r²SCAN gives La3 Mg2 O2 Sc1 Zr2 (space group Fmmm) a mean bond length at the La site for 2-fold coordination of 2.624 angstrom.